Task: estimate the binary-encounter-Bethe (BEB) theory on G0W0 levels//ωB97X-D3(BJ) result for gaseous ZnMePh (name: methyl(phenyl)zinc) (remark: not checked against measurements).
Answer: total ionisation cross section σ_ion for 70 eV electrons 20.4 Å², total ionisation cross section σ_ion for 100 eV electrons 19.9 Å², total ionisation cross section σ_ion for 200 eV electrons 16.2 Å², total ionisation cross section σ_ion for 500 eV electrons 9.85 Å² and total ionisation cross section σ_ion for 1000 eV electrons 6.11 Å²

Q: What does binary-encounter-Bethe (BEB) theory on G0W0 levels//ωB97X-D3(BJ) give for gaseous CuCl(py) (name: chloro(pyridine)copper) (remark: not checked against measurements)?
A: The total ionisation cross section σ_ion for 70 eV electrons is 19.2 Å², the total ionisation cross section σ_ion for 100 eV electrons is 19.4 Å², the total ionisation cross section σ_ion for 200 eV electrons is 16.5 Å², the total ionisation cross section σ_ion for 500 eV electrons is 10.5 Å² and the total ionisation cross section σ_ion for 1000 eV electrons is 6.61 Å².

Q: What does binary-encounter-Bethe (BEB) theory on G0W0 levels//ωB97X-D3(BJ) give for gaseous Ga(O2CH) (name: (formato)gallium) (remark: not checked against measurements)?
A: The total ionisation cross section σ_ion for 70 eV electrons is 8.31 Å², the total ionisation cross section σ_ion for 100 eV electrons is 8.40 Å², the total ionisation cross section σ_ion for 200 eV electrons is 7.20 Å², the total ionisation cross section σ_ion for 500 eV electrons is 4.63 Å² and the total ionisation cross section σ_ion for 1000 eV electrons is 2.95 Å².

Q: What does binary-encounter-Bethe (BEB) theory on G0W0 levels//ωB97X-D3(BJ) give for gaseous SiMe3(NEt2) (name: (diethylamino)trimethylsilane) (remark: not checked against measurements)?
A: The total ionisation cross section σ_ion for 70 eV electrons is 27.7 Å², the total ionisation cross section σ_ion for 100 eV electrons is 26.7 Å², the total ionisation cross section σ_ion for 200 eV electrons is 20.8 Å², the total ionisation cross section σ_ion for 500 eV electrons is 12.0 Å² and the total ionisation cross section σ_ion for 1000 eV electrons is 7.23 Å².

Task: estimate the binary-encounter-Bethe (BEB) theory on G0W0 levels//ωB97X-D3(BJ) result for gaseous LaOBr (name: bromooxolanthanum) (remark: not checked against measurements).
Answer: total ionisation cross section σ_ion for 70 eV electrons 12.9 Å², total ionisation cross section σ_ion for 100 eV electrons 12.3 Å², total ionisation cross section σ_ion for 200 eV electrons 9.48 Å², total ionisation cross section σ_ion for 500 eV electrons 5.44 Å² and total ionisation cross section σ_ion for 1000 eV electrons 3.26 Å²

Task: estimate the binary-encounter-Bethe (BEB) theory on G0W0 levels//ωB97X-D3(BJ) result for gaseous SbMe2(NHMe) (name: dimethyl(methylamido)antimony) (remark: not checked against measurements).
Answer: total ionisation cross section σ_ion for 70 eV electrons 17.4 Å², total ionisation cross section σ_ion for 100 eV electrons 16.5 Å², total ionisation cross section σ_ion for 200 eV electrons 12.7 Å², total ionisation cross section σ_ion for 500 eV electrons 7.25 Å² and total ionisation cross section σ_ion for 1000 eV electrons 4.35 Å²

Task: estimate the binary-encounter-Bethe (BEB) theory on G0W0 levels//ωB97X-D3(BJ) result for gaseous ZnCl(StBu) (name: (tert-butanethiolato)chlorozinc) (remark: not checked against measurements).
Answer: total ionisation cross section σ_ion for 70 eV electrons 21.4 Å², total ionisation cross section σ_ion for 100 eV electrons 20.7 Å², total ionisation cross section σ_ion for 200 eV electrons 16.6 Å², total ionisation cross section σ_ion for 500 eV electrons 9.96 Å² and total ionisation cross section σ_ion for 1000 eV electrons 6.14 Å²

Task: estimate the binary-encounter-Bethe (BEB) theory on G0W0 levels//ωB97X-D3(BJ) result for gaseous PtCl (name: platinum monochloride) (remark: not checked against measurements).
Answer: total ionisation cross section σ_ion for 70 eV electrons 11.2 Å², total ionisation cross section σ_ion for 100 eV electrons 10.8 Å², total ionisation cross section σ_ion for 200 eV electrons 8.51 Å², total ionisation cross section σ_ion for 500 eV electrons 5.00 Å² and total ionisation cross section σ_ion for 1000 eV electrons 3.03 Å²

Task: estimate the binary-encounter-Bethe (BEB) theory on G0W0 levels//ωB97X-D3(BJ) result for gaseous CBrI (name: bromoiodomethylene) (remark: not checked against measurements).
Answer: total ionisation cross section σ_ion for 70 eV electrons 11.6 Å², total ionisation cross section σ_ion for 100 eV electrons 10.7 Å², total ionisation cross section σ_ion for 200 eV electrons 7.96 Å², total ionisation cross section σ_ion for 500 eV electrons 4.42 Å² and total ionisation cross section σ_ion for 1000 eV electrons 2.62 Å²

Task: estimate the binary-encounter-Bethe (BEB) theory on G0W0 levels//ωB97X-D3(BJ) result for gaseous Pt(CO)3(CNMe) (name: tricarbonyl(methyl isocyanide)platinum) (remark: not checked against measurements).
Answer: total ionisation cross section σ_ion for 70 eV electrons 22.8 Å², total ionisation cross section σ_ion for 100 eV electrons 22.7 Å², total ionisation cross section σ_ion for 200 eV electrons 18.7 Å², total ionisation cross section σ_ion for 500 eV electrons 11.4 Å² and total ionisation cross section σ_ion for 1000 eV electrons 7.00 Å²

Task: estimate the binary-encounter-Bethe (BEB) theory on G0W0 levels//ωB97X-D3(BJ) result for gaseous Ta(SiH3)Cl4 (name: tetrachloro(silyl)tantalum) (remark: not checked against measurements).
Answer: total ionisation cross section σ_ion for 70 eV electrons 22.7 Å², total ionisation cross section σ_ion for 100 eV electrons 21.6 Å², total ionisation cross section σ_ion for 200 eV electrons 16.5 Å², total ionisation cross section σ_ion for 500 eV electrons 9.36 Å² and total ionisation cross section σ_ion for 1000 eV electrons 5.60 Å²

Q: What does binary-encounter-Bethe (BEB) theory on G0W0 levels//ωB97X-D3(BJ) give for gaseous CHBrI (name: bromoiodomethyl radical) (remark: not checked against measurements)?
A: The total ionisation cross section σ_ion for 70 eV electrons is 12.1 Å², the total ionisation cross section σ_ion for 100 eV electrons is 11.2 Å², the total ionisation cross section σ_ion for 200 eV electrons is 8.29 Å², the total ionisation cross section σ_ion for 500 eV electrons is 4.61 Å² and the total ionisation cross section σ_ion for 1000 eV electrons is 2.73 Å².